Computed values

formula  system  theory  H-C distance (forming bond) [Å]  H-C Mayer bond order (forming bond)
gas-phase protonolysis TS for Ga(C2H5)3 + CH3CH2OH → Ga(CH3CH2O)(C2H5)2 + C2H6  singlet path  ωB97X-D3(BJ)  1.45  0.39
transition state of the gas-phase protolysis RhCp(CO)2 + CH3C(O)OH → Rh(CH3C(O)O)(CO)2 + CpH  singlet path  ωB97X-D3(BJ)  1.40  0.47
transition state of the gas-phase protolysis MgCp2 + CH3OH → Mg(CH3O)Cp + CpH  singlet path  ωB97X-D3(BJ)  1.26  0.61